DFT results

Within r²SCAN, PdBe2Se2S [P-4m2] is found to have a net spin moment of 0.0 μB per atom.
Al2SiO5 [Pnnm] was studied in HSE, where its net spin moment equals 0.0 μB per atom.
Within r2SCAN+rVV10, ZnCd2As6 [F222] is found to have a net spin moment of 0.0 μB per atom.
SnTl2Te5 [I4/mcm] was studied in r2SCAN+rVV10, where its net spin moment equals 0.0 μB per atom.